Simulation summary

compound, system, theory, remark, AIM charge q(N) of that atom [e]
N on O's site in amorphous InGaZnO4 of low density (5.53 g/cm³), "charge 0, with N bonded to In at 2.15 Å, In at 2.16 Å, In at 2.21 Å, In at 2.62 Å", r2SCAN meta-GGA, a learned potential made the glass, -1.15